According to rev-vdW-DF2, outward diffusion of O at the Ni/Si-terminated NiSi(111) surface (axes b < a < c, the most weakly bound atom of an adsorbed layer of 5.2 O atoms/nm² (4 per cell), with the others left on the surface, from its most stable site up to 2.15 Å deep to that on the surface) (remark: not checked against measurements; the layer reconstructs the surface, and other reconstructions may be lower; rough, as the saddle is mainly a motion of other atoms; the saddle leads to a state with a displaced host atom) has a ZPE correction to E_a of -0.04 eV and a pre-exp. factor (300 °C) of 1.2e+13 s⁻¹.